{"formula": "Mn6O7F5", "sg": "P1", "xc": "r2SCAN+U", "ΔH_f [eV/atom]": -2.26}
{"formula": "Ca2Pd5Ga2Al", "sg": "P4/mbm", "xc": "r2SCAN", "mean atomic volume [A^3/atom]": 17.4}
{"formula": "Al9Si2O16(BO3)", "sg": "Cm", "xc": "r2SCAN", "3p orbital population per Al atom (occupied states)": 0.7, "aluminum 3p band centre (filled states only, valence band top at zero) [eV]": -3.91, "3p orbital population per Si atom (occupied states)": 0.9, "silicon 3p band centre (filled states only, valence band top at zero) [eV]": -4.59, "2p orbital population per B atom (occupied states)": 1.0, "boron 2p band centre (filled states only, valence band top at zero) [eV]": -4.96}
{"formula": "Cu3AgIn", "sg": "C2/m", "xc": "r2SCAN", "smallest copper–copper separation d_min [Å]": 2.43, "distance between the nearest copper and indium atoms [Å]": 2.66, "smallest silver–silver separation d_min [Å]": 2.82}
{"formula": "RhPd9Pt2", "sg": "P4/mmm", "xc": "r2SCAN", "ħω_p [eV]": 5.91, "√⟨v_F²⟩ [×10⁵ m/s]": 3.87, "ρλ [×10⁻¹⁶ Ω m²]": 6.83, "minimum plasma frequency [eV]": 5.66, "maximum plasma energy ħω_p [eV]": 6.04, "ρ_0λ along the best axis [×10⁻¹⁶ Ω m²]": 6.54}
{"formula": "La2Zr2O7", "sg": "C2/m", "xc": "HSE06", "calculated minimum direct energy gap [eV]": 5.74, "calculated band gap in the presence of spin-orbit coupling [eV]": 5.63}
{"formula": "La2MgZn", "sg": "P4/mmm", "xc": "r2SCAN", "remark": "metallic, and in good metals electrons carry most of the heat", "PBEsol Wiedemann-Franz electronic thermal conductivity κ_el at 300 K [W m⁻¹ K⁻¹]": 15, "B/G": 1.87, "P-wave velocity V_P [km/s]": 3.62, "transverse wave speed c_T [km/s]": 2.02, "Debye sound velocity v_D [km/s]": 2.25, "Debye temp. [K]": 219, "minimum lattice thermal conductivity [W m⁻¹ K⁻¹]": 0.45}
{"formula": "Cs3NbTeS3", "sg": "R3m", "xc": "r2SCAN+rVV10 shifted to the HSE06 gap", "static refractive index n(0)": 2.11, "ion-clamped dielectric constant": 4.44, "optical constant n at 589 nm": 2.26, "static electronic birefringence": 0.058, "optical anisotropy Δn (589 nm)": 0.109, "V-number": 8.1}
{"formula": "CaSc2Zr3N6", "sg": "C2/m", "xc": "r2SCAN", "(ρλ)_max (worst transport axis) [×10⁻¹⁶ Ω m²]": 17.3}
{"formula": "La2PdAu3Al4", "sg": "P-4m2", "xc": "r2SCAN", "CIE L*": 77, "colour parameter a*": 0.00, "b* coordinate in CIELAB colour space": 0.00, "C*_ab": 0.00}
{"formula": "La2In3Al", "sg": "Fmmm", "xc": "r2SCAN", "N_5d(E_F) of La in states/(eV·La atom)": 0.78, "N_4f(E_F) of La in states/(eV·La atom)": 0.083, "N_5s(E_F) of In in states/(eV·In atom)": 0.031, "N_5p(E_F) of In in states/(eV·In atom)": 0.24, "N_3p(E_F) of Al in states/(eV·Al atom)": 0.26}
{"formula": "Ti6In2Si", "sg": "P-62m", "xc": "r2SCAN", "electronic density of states at the Fermi level N(E_F) [per eV per atom]": 0.68}
{"formula": "Ru2ZrSi", "sg": "Cmcm", "xc": "r2SCAN", "unscreened Drude plasma frequency ħω_p [eV]": 3.06, "lowest bulk plasmon energy [eV]": 21.33, "α_s (opaque sample) [%]": 47, "visible transmittance T_vis at a film thickness of 10 nm [%]": 17, "width of the energy range where the principal components of Re ε differ in sign [eV]": 0.00, "interband ε_2 averaged over 800–2500 nm": 24}
{"formula": "Hf4C2Se", "sg": "R-3m", "xc": "r2SCAN", "distance between the nearest hafnium and carbon atoms [Å]": 2.25, "distance between the nearest hafnium and selenium atoms [Å]": 2.78}
{"formula": "InZr5S8", "sg": "Cm", "xc": "r2SCAN", "ρ [g/cm3]": 4.40}
{"formula": "CaSF", "sg": "I4/mmm", "xc": "r2SCAN", "ΔH_f [eV/atom]": -2.89}